First-principles data

Au$_2$Tl$_2$I$_3$Br$_5$ [P1], under biaxial strain of +3% in the (001) plane; r²SCAN+rVV10; energy relative to the unstrained structure 3.751 meV per atom; half-trace of the in-plane stress tensor (compression negative) 0.525 GPa
LaHS$_2$ [P2$_1$/m], -2% strain applied along the [100] axis; PET-MAD-S 1.6 (machine-learned potential); energy relative to the unstrained structure 1.575 meV per atom; uniaxial stress (tension positive) -1.141 GPa
Cs$_2$K$_2$Mg$_4$SbAs$_3$ [I4mm], under biaxial strain of -1.5% in the (001) plane; r²SCAN; energy relative to the unstrained structure 2.402 meV per atom; half-trace of the in-plane stress tensor (compression negative) -0.843 GPa
tin monoxide [Pmn2$_1$], under biaxial strain of +2% in the (001) plane; DFT-LDA (remark: doubtful: it relaxed to a cell whose proportions differ from the given one's by over 8%); energy relative to the unstrained structure 2.564 meV per atom; half-trace of the in-plane stress tensor (compression negative) 1.276 GPa
Cd$_2$Zn$_2$S$_3$Se [Cmm2], +2.4% strain applied along the [010] axis; WC; energy relative to the unstrained structure 2.529 meV per atom; uniaxial stress (tension positive) 1.520 GPa
CdAs2 [I4122], +1.6% uniaxial strain along [001]; PET-OMAD-S (machine-learned potential); energy relative to the unstrained structure 0.984 meV per atom; uniaxial stress (tension positive) 0.800 GPa
CsRbSbF$_5$ [Amm2], under biaxial strain of +1.6% in the (100) plane; GGA-PBEsol; energy relative to the unstrained structure 0.722 meV per atom; half-trace of the in-plane stress tensor (compression negative) 0.344 GPa
Ga2AlPAs2 [I-4m2], +1.6% biaxial strain in the (001) plane, other dimensions held; BEEF-vdW; energy relative to the unstrained structure 5.104 meV per atom; half-trace of the in-plane stress tensor (compression negative) 2.276 GPa
strontium peroxide [Immm], +2% strain applied along the [100] axis; GGA-PBEsol; energy relative to the unstrained structure 1.472 meV per atom; uniaxial stress (tension positive) 1.677 GPa
PbSnTeSe [P21/m], +3.6% shear strain between [100] and [010]; PET-OMat-S (machine-learned potential); energy relative to the unstrained structure 2.972 meV per atom; shear stress τ 0.835 GPa
InAl$_3$Sb$_4$ [Pmm2], -0.8% strain applied along the [100] axis; vdW-DF2; energy relative to the unstrained structure 0.452 meV per atom; uniaxial stress (tension positive) -0.516 GPa
In2PbBr2I2 [C2/m], +2.4% biaxial strain in the (100) plane; CHGNet 0.3.0 (machine-learned potential); energy relative to the unstrained structure 1.349 meV per atom; half-trace of the in-plane stress tensor (compression negative) 0.237 GPa
Ag$_4$SnSb [P4/mmm], under biaxial strain of +1.5% in the (110) plane; OFR2 (remark: doubtful); energy relative to the unstrained structure 2.536 meV per atom
TiIrGe [P$\bar{6}$m2], -0.75% strain applied along the [0001] axis; PET-OMat-S (machine-learned potential); energy relative to the unstrained structure 0.679 meV per atom; uniaxial stress (tension positive) -1.982 GPa
NaCl-type strontium oxide, under biaxial strain of +1.2% in the (110) plane; rigid-ion Morse (force field); energy relative to the unstrained structure 2.077 meV per atom; half-trace of the in-plane stress tensor (compression negative) 1.603 GPa
PbSnS$_2$ [R$\bar{3}$m], +1.5% (0001) biaxial strain, out-of-plane dimension fixed; GGA-PBEsol; energy relative to the unstrained structure 4.324 meV per atom; half-trace of the in-plane stress tensor (compression negative) 1.887 GPa